- TiRuRhAl (F$\bar{4}$3m): optB88-vdW electronic DOS in a window of about ±0.2 eV centered on the Fermi energy 0.065 states/eV per atom
- YAuSi(11$\bar{2}$0) surface (P$\bar{6}$m2), 4.3 Å thick: hybrid DFT (HSE06) electronic DOS in a window of about ±0.2 eV centered on the Fermi energy 0.591 states/eV per atom
- Sr3Au2Ge2 (C2/m): DFT (r2SCAN) electronic DOS in a window of about ±0.2 eV centered on the Fermi energy 0.451 states/eV per atom
- HfTaS3Se (No. 6), sheet, 3-layer: DFT (r2SCAN) electronic DOS in a window of about ±0.2 eV centered on the Fermi energy 0.373 states/eV per atom
- Pd$_{2}$Au$_{3}$Sn$_{2}$(110) surface (C2/m), 9.8 Å thick: hybrid DFT (HSE06) electronic DOS in a window of about ±0.2 eV centered on the Fermi energy 0.349 states/eV per atom
- Ca$_{3}$Zn$_{2}$Ga(110) surface (P4/mmm), 5.1 Å thick: DFT (r2SCAN) (remark: doubtful) electronic DOS in a window of about ±0.2 eV centered on the Fermi energy 0.646 states/eV per atom
- Ir$_{3}$Sn$_{4}$ (R$\bar{3}$m): HISS electronic DOS in a window of about ±0.2 eV centered on the Fermi energy 0.265 states/eV per atom
- Zr$_{4}$RhGa(100) surface (I422), 16.6 Å thick: DFT-LDA electronic DOS in a window of about ±0.2 eV centered on the Fermi energy 1.041 states/eV per atom
- TaMo$_{5}$ (P$\bar{3}$m1): hybrid DFT (HSE06) electronic DOS in a window of about ±0.2 eV centered on the Fermi energy 0.423 states/eV per atom
- Ti$_{3}$WIr$_{2}$(101) surface (P4/mmm), 8.8 Å thick: rev-vdW-DF2 electronic DOS in a window of about ±0.2 eV centered on the Fermi energy 0.982 states/eV per atom
- Hf$_{2}$TiNbN$_{4}$(100) surface (I$\bar{4}$m2), 11.0 Å thick: hybrid DFT (HSE06) electronic DOS in a window of about ±0.2 eV centered on the Fermi energy 0.321 states/eV per atom
- NbNi$_{2}$Al (P4/mmm): HISS electronic DOS in a window of about ±0.2 eV centered on the Fermi energy 0.448 states/eV per atom, Fermi-surface average of v$_{F}$ 6.133 10⁵ m/s